HSE predicts that fluorine interstitial migration in alpha-quartz germanium oxide (P3121, No. 152) (path: the lowest for long-range travel along one line, charge +1) (remark: a rival form or path lies close; not checked against measurements) has a migration volume (positive if pressure raises the barrier) of 1.7 Å³, a slope of the migration barrier with tensile biaxial strain in the (001) plane of 1 meV/%, a slope of the migration barrier with tensile strain under uniaxial stress along [100] (minimum over orientations) of -13 meV/% and a slope of the migration barrier with tensile strain under uniaxial stress along [100] (maximum over orientations) of 27 meV/%.